Calculated properties

Formula  Symmetry  experimental value  Theory  Result
Tl₂PbTe₂  R-3m  -  r²SCAN+rVV10  density ρ 8.04 g/cc; cohesion energy 2.90 eV atom⁻¹; D(EF) 0.039 per eV per atom
ScAuSn  P6₃mc  -  r2SCAN  bulk modulus 92 GPa
LiV(PO4)F  P-1  -  r2SCAN  calculated minimum direct band gap 0.81 eV
CsCo₂F₇  Pmc2₁  -  r²SCAN+U fit to orders, Monte Carlo  antiferromagnetic ordering temperature T_N by total-energy mapping 320 K
pre-perovskite PTO  I4/m  PbTiO3 (tetragonal perovskite, P4mm): bulk modulus = 88 GPa (single crystal, Brillouin light scattering)  r²SCAN+rVV10  bulk modulus 74 GPa
K4V2O7  C2/m  -  HSE06  calculated minimum direct band gap 5.12 eV
TiBAsO₆  P1  -  HSE06  total magnetic moment per atom 0.00 Bohr magnetons per atom
lithium calcium germanate  I-42m  -  r²SCAN+rVV10  enthalpy of formation -2.50 eV atom⁻¹